First-principles data

## amorphous CaMgSi$_{2}$O$_{6}$ network, reaction Mg-O + H2O → Mg-OH + H-O of one molecule with one Mg-O bond, at one 1.91 Å bond picked as typical, with the attacked Mg bonded to 4 O, and the leaving O to 1 Si, 1 Mg and 1 Ca at angles of 98° and 142° to the bond
r²SCAN+rVV10 results
remark: a learned potential made the glass; other bonds change too
zero-point correction to the energy of the molecule beside the bond before it reacts (relative to the free gas and the empty glass): 0.11 eV